First-principles data

We ran r2SCAN+rVV10 on the point defect Siᵢ in AgCu₂SbTe₄ [I4̄2m, #121] and found that its volume change on inserting one Si atom is 1.8 Å3 and its net spin moment change of the simulation cell after inserting one silicon atom is 0.00 μB. We ran DFT-r2SCAN on the point defect Siᵢ in EuNiIn₅ [P4/mmm, #123] and found that its volume change on inserting one Si atom is 23.1 Å3 and its net spin moment change of the simulation cell after inserting one silicon atom is 0.00 μB. We ran DFT-r2SCAN on the point defect Siᵢ in α-SrSiO₃ [C2/c, #15] and found that its volume change on inserting one Si atom is 8.3 Å3 and its net spin moment change of the simulation cell after inserting one silicon atom is 0.00 μB. We ran DFT-r2SCAN on interstitial Si in Hf11N12 [P-1] and found that its volume change on inserting one Si atom is 0.5 Å3 and its net spin moment change of the simulation cell after inserting one silicon atom is 0.00 μB. When the point defect Siᵢ in higher manganese silicide Mn₄Si₇ is calculated with DFT-r2SCAN, the volume change on inserting one Si atom is 16.6 Å3 and the net spin moment change of the simulation cell after inserting one silicon atom is 0.05 μB.